{"compound": "(2×1)-reconstructed Si0.5Ge0.5(100) with each dimer atom capped by one H", "system": "HfCl4 adsorbed, A = 1.22 nm² per cell", "method": "transition-state theory on HSE06-D3(BJ)//r2SCAN+rVV10", "remark": "not checked against measurements; one random arrangement of the alloy", "Arrhenius parameter Ea of molecular desorption at 250 °C [eV]": 0.64, "lg(k_des/s⁻¹), molecular desorption, T = 150 °C": 8.6, "lg(k_des/s⁻¹), molecular desorption, T = 250 °C": 10.1, "lg(k_des/s⁻¹), molecular desorption, T = 350 °C": 11.1, "lg(k_des/s⁻¹), molecular desorption, T = 450 °C": 11.8}
{"compound": "α-cristobalite SiO2(101) with 4.9 single silanols per nm²", "system": "band of the Hf-O stretch of O bonded to Hf and Si (mixed with the O-Si stretch of SiH3 bonded to O; one mode per cell) at the reacting site after the step Hf-O-H* + SiH3(NiPr2) → Hf-O-SiH3* + HNiPr2 (earlier: HfCl4 binds at O-H and loses Cl as HCl, then H2O replaces the grafted group's Cl with OH, releasing HCl (three times)), 1.6 nm² cell", "method": "r2SCAN+rVV10", "remark": "the product may have lower forms", "average bond length for the stretching mode [angstrom]": 1.927, "bond-parallel Cartesian force constant k∥ between the two bonded atoms [eV/Å²]": 21.5}
{"compound": "amorphous HfO2 surface bearing 6.7 OH groups per nm²", "system": "reaction O-H* + Hf(MeCp)2Me(OMe) → O-Hf(MeCp)2(OMe)* + CH4 (Hf(MeCp)2Me(OMe) = methoxo(methyl)bis(methylcyclopentadienyl)hafnium) at a full inhibitor layer of bis(dimethylamino)dimethylsilane (bound by SiMe2(NMe2)2 + H* → SiC4H12N* + C2H7N; 1.7 per nm²), less one molecule per cell,, A = 1.19 nm² per cell", "method": "r2SCAN+rVV10", "remark": "not checked against measurements; a spectator ligand has slipped on or left its metal; one patch of a glass that a learned potential made", "ΔETS (vs. separated reactants) [eV]": 0.28, "barrier height measured from the adsorbed state [eV]": 1.68, "ETS(inhibited) − ETS(uninhibited), each at its best site [eV]": 0.90, "ΔE, separated reactants → adsorbed products [eV]": -2.05, "overall reaction energy, separated reactants to separated products [eV]": -1.82}
{"compound": "gas-phase dissociative electron attachment e⁻ + BMe(OtBu) → B(OtBu) + CH3⁻", "method": "B2GP-PLYP-D3(BJ)//ωB97X-D3(BJ)", "remark": "not checked against measurements", "thermodynamic threshold energy at 0 K [eV]": 2.38}
{"compound": "ZnGaInO4", "space_group": "P2/m, No. 10", "system": "nearest-neighbor Vac_O–Vac_Ga pair, cation-ordered cell, O site with 2 Ga + 2 Zn neighbours and average bond length 1.99 Å, M = 2 μB at charge +1, M = 1 μB at charge 0", "method": "DD-r2SCAN", "remark": "one charge is never the lowest (negative U); such values missed their lab check", "free-to-bound emission linewidth at 0 K (electron capture in charge state +1) [eV]": 0.51}
{"compound": "beta-Si3N4", "space_group": "P6_3/m, No. 176", "system": "nearest-neighbor H_i–P_Si pair, charge 0, Cs symmetry, local vibrational mode: the highest of 3, mainly a stretch of N-H", "method": "HSE06 at r2SCAN's lattice", "harmonic wavenumber [cm⁻¹]": 3669}
{"compound": "polar orthorhombic (Pca21) ZrO2 with Cr on 6.25% of the cation sites and compensating vacancies on 1.56% of the O sites", "system": "stress-free, one quasi-random Zr30Cr2O63 cell, single domain, axis 1 the long one and 3 along the polarization as counted from fluorite", "method": "r2SCAN", "remark": "not checked against measurements", "piezoelectric stress constant e33 [C/m²]": -1.53, "piezoelectric stress constant e31 [C/m²]": -1.52, "piezoelectric stress constant e32 [C/m²]": -1.58, "piezoelectric stress constant e15 [C/m²]": -0.23, "piezoelectric stress constant e24 [C/m²]": 0.64}
{"compound": "Ru(0001), with a full layer of H in fcc hollows", "system": "N atom (in C8H25N4Ti, which has no bond to the surface; bonded to H, 2 C and Ti) of reacted Ti(NMe2)4 (turned into C8H25N4Ti (with H from the slab, with no bond to the surface)), coverage 0.99 per nm²", "method": "r2SCAN on r2SCAN+rVV10 geometries", "remark": "other products may be lower; the hole is probably overscreened in this small cell; a charge-transfer final state, so the main line may lie higher", "Bader charge of N with the core hole (hole charge included) [e]": -1.23, "increase in the adsorbate's Bader electron population with the core hole (an overestimate of the charge transfer)": 0.60}
{"compound": "dissociation of adsorbed CH2C(N)N into adsorbed CH2CN and N on the Ni/Si-terminated NiSi(111) surface", "method": "optB88-vdW//rev-vdW-DF2", "remark": "the same calculation in rev-vdW-DF2 missed its lab check", "activation barrier relative to the adsorbed reactant [eV]": 1.36}
{"compound": "gas-phase dissociative electron attachment e⁻ + c-C4H8 → C4H7⁻ (SMILES [CH]1CCC1) + H", "system": "parent molecule: cyclobutane", "method": "B2GP-PLYP-D3(BJ)//ωB97X-D3(BJ)", "remark": "not checked against measurements", "thermodynamic threshold energy at 0 K [eV]": 4.29}
{"compound": "solid Ga(C12H22N3)H2 (C12H22N3 has SMILES CN(C)Cc1ccc(CNC(C)(C)C)[n-]1)", "system": "molecular crystal, C2/c symmetry, primitive-cell Z = 4, hypothetical structure with the Al analogue as template", "method": "rev-vdW-DF2", "mass per unit volume [g/cm³]": 1.331, "lattice parameter (unique axis) [angstrom]": 6.471}
{"compound": "silicon–selenium neutral-atom pair in isolation", "system": "most stable electronic state found, E = 0 for the dissociated atoms", "method": "scalar-relativistic Hartree-Fock", "remark": "not checked against measurements", "interaction energy at a separation of 1.1 Å [eV]": 56.30, "interaction energy at a separation of 1.2 Å [eV]": 36.84, "interaction energy at a separation of 1.3 Å [eV]": 23.01, "interaction energy at a separation of 1.4 Å [eV]": 13.32, "interaction energy at a separation of 1.5 Å [eV]": 6.711, "interaction energy at a separation of 1.6 Å [eV]": 2.353}